{"formula": "HfIn", "sg": "C2/m", "xc": "r²SCAN", "per-atom electron population of the occupied Hf(5d) states": 3.1, "Hf 5d-band center vs. EF (occupied states) [eV]": -1.88, "per-atom electron population of the occupied In(5s) states": 1.1, "In 5s-band center vs. EF (occupied states) [eV]": -6.09, "per-atom electron population of the occupied In(5p) states": 2.2, "In 5p-band center vs. EF (occupied states) [eV]": -3.33}
{"formula": "Ba2CaBi2", "sg": "Cmc21", "xc": "r2SCAN+rVV10", "band-gap shift per unit pressure [meV/GPa]": -102, "calculated dE_g/d ln V [eV]": 2.47, "calculated derivative of the smallest direct gap with respect to ln V [eV]": 1.08, "bulk modulus B [GPa]": 24.3}